Calculated properties

crystal	symmetry	case	functional	result	observed
rutile O2Ti	-	-	r2SCAN	calculated Eg (direct) 2.21 eV	smallest direct gap 3.2 eV (rutile)
Ni2PdP	Cmcm	(021) surface, no spin	r2SCAN	surface energy σ 1.66 J/m²	-
Cr7O24P6(0 0 1) slab	P-1, #2	-	r2SCAN	surface energy σ 0.69 J/m²	-
Al3NiZr2	R-3m, #166	-	PBEsol	B0 132 GPa	-